[r2SCAN] B1 C1 Mg2 Ni6 (Fm-3m): ω_p = 3.36 eV, rms electron group velocity at E_F = 2.27 ×10⁵ m/s, resistivity–mean free path product (ρλ) = 13.3 ×10⁻¹⁶ Ω m², transport spin polarization P_t = 25 %
[r²SCAN+rVV10] Pd1 Te4 V1 (Cm): average Bader charge of Pd = -0.19 e, average Bader charge of V = 1.14 e, average Bader charge of Te = -0.24 e
[r²SCAN+U] Cu1 Li1 Mn1 O4 (Imma): hole effective mass along b = 0.92 mₑ, c-axis hole effective mass = 2.6 mₑ, hole effective mass along [100] = 6.3 mₑ
[r²SCAN+U] Ac3 Cu2 O9 Ru1 (C2/m): ω_p = 0.27 eV, rms electron group velocity at E_F = 1.14 ×10⁵ m/s, resistivity–mean free path product (ρλ) = 929 ×10⁻¹⁶ Ω m², minimum unscreened plasma frequency = 0.11 eV, maximum Drude plasma frequency = 0.37 eV, best-axis ρλ = 548 ×10⁻¹⁶ Ω m²
[r2SCAN] La3MgZn4 (R-3m): intensity reflection coefficient at 450 nm = 61 %, intensity reflection coefficient at 550 nm = 67 %, intensity reflection coefficient at 633 nm = 65 %, intensity reflection coefficient at 650 nm = 64 %
[r2SCAN] C1 Ni1 V3 (P21/m): average Bader charge of V = 0.92 e, average Bader charge of Ni = -0.89 e, average Bader charge of C = -1.87 e
[r²SCAN+rVV10] HfSeS (P3m1): average Bader charge of Hf = 2.16 e, average Bader charge of Se = -1.02 e, average Bader charge of S = -1.14 e
[r2SCAN] Al2 Pd1 Pt3 Y2 (P3m1): bulk modulus B_0 = 130 GPa
[r2SCAN] Ti7VN8 (Fm-3m): site-averaged V spin moment (incl. induced contributions) = 1.18 Bohr magnetons
[r2SCAN] Ni4 P4 Ti3 (Immm): average Bader charge of Ti = 1.46 e, average Bader charge of Ni = -0.06 e, average Bader charge of P = -1.04 e
[r²SCAN+rVV10 shifted to the HSE06 gap] Au1 Cl2 S2 (P-1): absorption threshold for vertical transitions at α = 10 μm⁻¹ = 1.61 eV, photovoltaic efficiency limit of a 0.5 μm film from direct optical transitions = 29.7 %
[r2SCAN] Mn1 Zn3 (I4/mmm): Zn–Zn nearest-neighbor distance = 2.65 Å, NN Mn–Zn separation = 2.66 Å
[r2SCAN] Mo1 V5 W2 (I4/mmm): (ρλ)_max (worst transport axis) = 10.4 ×10⁻¹⁶ Ω m²
[r2SCAN] Y2Pd3Al5 (Ibam): interband contribution to ε_2 at 3 eV = 13, interband contribution to ε_2 at 5 eV = 8.6
[r2SCAN] Al1 Au2 Ca1 Si1 (I-4m2): enthalpy of formation = -0.6 eV/atom
[r²SCAN shifted to the HSE06 gap] Ac1 Cr2 O8 Rb1 (P-3m1): real part of the refractive index at 589 nm with the electric field perpendicular to c = 1.89, refractive index n_c at 589 nm = 1.93